amorphous SiO2 with 4.1×10¹⁴ OH/cm², reaction [C2F3O2]* + Hf(NMe2)4 → NMe2* + [C2F3O2]Hf(NMe2)3 (Hf(NMe2)4 = tetrakis(dimethylamido)hafnium) at a full inhibitor layer of CF3COOH (bound by CF3COOH + OH* → C2O2F3* + H2O; 3.4 per nm²), less one molecule per cell,, 1.45 nm² cell by HSE06-D3(BJ)//r2SCAN+rVV10 (remark: not checked against measurements; a higher saddle may lie on the way; an unconfirmed saddle; one patch of a glass that a learned potential made; the slab has a lower form) → saddle-point energy relative to the isolated reactants -0.30 eV, E_TS − E_IS, with the adsorbed state as initial state (IS) 0.38 eV